{"compound": "Rb4Br3F", "space_group": "Pm-3m, #221", "method": "revPBE", "remark": "doubtful: the cell and its end members may not have kept one structure", "E_mix (ref. RbF and RbBr, both Fm-3m) [meV atom⁻¹]": 93.42}
{"compound": "Rb4BrF3", "space_group": "Pm-3m, #221", "method": "PBE", "remark": "doubtful: the cell and its end members may not have kept one structure", "E_mix (ref. RbF and RbBr, both Fm-3m) [meV atom⁻¹]": 136.4}
{"compound": "Rb2BrF", "space_group": "P4/mmm, #123", "method": "revPBE", "remark": "doubtful: the cell and its end members may not have kept one structure", "E_mix (ref. RbF and RbBr, both Fm-3m) [meV atom⁻¹]": 150.9}